Calculated properties

Task: estimate the r²SCAN+rVV10 shifted to the HSE06 gap result for C9H10BrNO4S [P-1].
Answer: E_onset (direct absorption, α = 1/μm) 4.81 eV, computed blueshift of the absorption onset from the bandgap 0.08 eV, E_onset (direct absorption, α = 10/μm) 4.86 eV, optical absorption coefficient for vertical transitions at a wavelength of 589 nm 0.00 per μm and photovoltaic efficiency limit of a 0.5 μm film from direct optical transitions 0.0 %